Computed values

crystal  symmetry  system  theory  remark  phonon thermal conductivity at 300 K with the defect's mass mismatch but unchanged force constants [W/mK]
zinc-blende InAs  #216  Ti at the In position, +1 charge state, 1 × 10²⁰ defects per cm³, excluding phonon scattering by free carriers  HSE06 (partly with r²SCAN force constants) + T-matrix and Boltzmann transport  the same calculation in r2SCAN missed its lab check on dopants that give free carriers  23.3
wurtzite InN  P63mc  O on N's site, charge +1, no free-carrier scattering, 1e20 defects/cm³, averaged over directions  PBEsol (partly with r²SCAN force constants) + T-matrix and Boltzmann transport  the same calculation in r2SCAN missed its lab check on dopants that give free carriers; the host's gap nearly or wholly closes in this functional  112